Calculated properties

[r2SCAN, of the electrons alone, at long wavelengths] PtGeS [Pca21]: refractive index = 3.977, birefringence = 0.079
[r2SCAN, of the electrons alone, at long wavelengths] Bi2MgO3(TeO3) [R3]: refractive index = 2.090, birefringence = 0.136
[r2SCAN, of the electrons alone, at long wavelengths] SrCaSi [#62]: refractive index = 3.490, birefringence = 0.047
[r2SCAN, of the electrons alone, at long wavelengths] CuSc3SiS7 [P63]: refractive index = 2.926, birefringence = 0.070